At the HSEsol level, CsTbTeCl2 (Pnma) shows a volume of 34.1 Å³ per atom.
According to r2SCAN meta-GGA, CaHgO2 (P63/mmc, hexagonal) has a volume of 17.2 Å³ per atom.
At the HSE06 hybrid DFT level, KTiOF3 (R3, rhombohedral) shows a volume of 20.9 Å³ per atom.
At the r2SCAN meta-GGA level, GdY17Ga6O36 (Cm, monoclinic) shows a volume of 13.3 Å³ per atom.